crystal	case	method	remark	result
free-standing HfO$_2$ slab (parent phase: polar orthorhombic Pca21, orientation: (011), cation layers: 8)	polar axis c, 1×2 cell, with 1 × (OH⁻ added on the positive face and H⁺ added on the negative face) per 74 Å² cell	r²SCAN+rVV10	not checked against measurements	ECN of cation layer 1 from the P+ surface 5.5; ECN of cation layer 2 from the P+ surface 6.7; ECN of cation layer 3 from the P+ surface 6.6; ECN of cation layer 4 from the P+ surface 6.7; ECN of cation layer 5 from the P+ surface 6.6; ECN of cation layer 6 from the P+ surface 6.7
freestanding (100) film of orthorhombic TiO$_2$ (brookite, space group Pbca) with a thickness of 8 cation layers	indexed on a 9.2 × 5.4 × 5.1 Å cell, bare	r²SCAN+rVV10	not checked against measurements	ECN of cation layer 1 from each surface, averaged over the two sides 4.3; ECN of cation layer 2 from each surface, averaged over the two sides 5.9; ECN of cation layer 3 from each surface, averaged over the two sides 5.8; ECN of cation layer 4 from each surface, averaged over the two sides 5.8
free-standing Hf$_{0.5}$Zr$_{0.5}$O$_2$ slab (parent phase: polar orthorhombic Pca21, orientation: (110), cation layers: 8)	polar axis c, Hf and Zr in alternate planes, bare	r²SCAN+rVV10	not checked against measurements	ECN of cation layer 1 from each surface, averaged over the two sides 5.3; ECN of cation layer 2 from each surface, averaged over the two sides 6.6; ECN of cation layer 3 from each surface, averaged over the two sides 6.9; ECN of cation layer 4 from each surface, averaged over the two sides 6.8
vacuum-separated ZrO$_2$ (100) slab containing 6 cation layers and constructed from the monoclinic structure (space group P21/c)	with 2 NH3 taken up on each face per 28 Å² cell	r²SCAN+rVV10	not checked against measurements	ECN of cation layer 1 from each surface, averaged over the two sides 6.5; ECN of cation layer 2 from each surface, averaged over the two sides 6.75; ECN of cation layer 3 from each surface, averaged over the two sides 6.7
unsupported slab model of β-Ga$_2$O$_3$(100) built from 6 cation layers of the C2/m crystal	indexed on a 12.2 × 3.0 × 5.8 Å cell, 2×1 cell, with 2 H2O taken up on each face per 35 Å² cell	r²SCAN+rVV10	not checked against measurements; sensitive to the arrangement of H	cation layer 1 effective coordination number (layers numbered from the higher-vacuum-level side) 4.7; cation layer 2 effective coordination number (layers numbered from the higher-vacuum-level side) 4.9; cation layer 3 effective coordination number (layers numbered from the higher-vacuum-level side) 4.9; cation layer 4 effective coordination number (layers numbered from the higher-vacuum-level side) 4.9; cation layer 5 effective coordination number (layers numbered from the higher-vacuum-level side) 4.9; cation layer 6 effective coordination number (layers numbered from the higher-vacuum-level side) 4.8
a free-standing (01-12) film of 8 cation layers cut from α (corundum, R-3c) Al2O3	indexed on a 4.8 × 4.8 × 13.0 Å cell, with 1 × (O replaced by NH) on each face per 24 Å² cell	r²SCAN+rVV10	not checked against measurements	ECN of cation layer 1 from each surface, averaged over the two sides 4.8; ECN of cation layer 2 from each surface, averaged over the two sides 5.8; ECN of cation layer 3 from each surface, averaged over the two sides 5.8; ECN of cation layer 4 from each surface, averaged over the two sides 5.8
unsupported 4-cation-layer slab model of the (110) surface of cubic fluorite CeO$_2$ (Fm-3m)	bare	r²SCAN+rVV10	not checked against measurements	ECN of cation layer 1 from each surface, averaged over the two sides 5.9; ECN of cation layer 2 from each surface, averaged over the two sides 7.8